Calculated properties

[MS-B86bl] VNi2Ga [I4/mmm], Nb substituting for V, 1 in 8 (remark: doubtful: it includes the strain energy of another functional's geometry): substitution energy E_sub = -0.19 eV
[AM05] TiNbAl2 [#123], Nb-site Hf (HfNb), substituted fraction x = 1/8 (remark: doubtful: it includes the strain energy of another functional's geometry): substitution energy E_sub = -0.01 eV